DFT results

* ordered W0.5Mo0.5Se2 (P-3m1): rVV10 shear modulus (Hill average) 32.38 GPa, Young's modulus (Hill average) 80.07 GPa, elastic constant C11 168.7 GPa, elastic constant C12 39.54 GPa, elastic constant C13 14.13 GPa
* CaMg2Sb2 (P-3m1): PBE shear modulus (Hill average) 25.88 GPa, Young's modulus (Hill average) 63.84 GPa, elastic constant C11 78.17 GPa, elastic constant C12 27.31 GPa, elastic constant C13 20.90 GPa
* Li3Al2Bi2 (C2/m): PET-MAD-S 1.6 (machine-learned potential) shear modulus (Hill average) 15.81 GPa, Young's modulus (Hill average) 39.65 GPa
* Ga2AlP3 (Imm2), on the lattice of Ga2AlAs3: SevenNet-l3i5 (machine-learned potential) shear modulus (Hill average) 40.34 GPa, Young's modulus (Hill average) 90.34 GPa